DFT results

formula  system  functional  remark  vertical charge transition level (charge -2 to -1) above the valence-band maximum of 4H-SiC [eV]  lattice relaxation energy following the vertical -2 → -1 transition [eV]  mass-weighted distortion ΔQ (-1/-2) [amu^½ Å]
interstitial C near the interface of SiO2 on 4H-SiC(1-100)  0.6 Å into the amorphous SiO2 from interface 2, bonded to 1 C + 1 O at charge +2, bonded to 1 C + 2 Si at charge -2  HSE06  one site in one model; one charge is only metastable; not converged with the cell's size; this method missed its lab check; includes rebonding  1.90  1.48  6.2